First-principles data

In5Al2As5P2 (space group R3m) by DFT (LDA) (remark: doubtful: it includes the strain energy of another functional's geometry) => E_form -0.3 eV/atom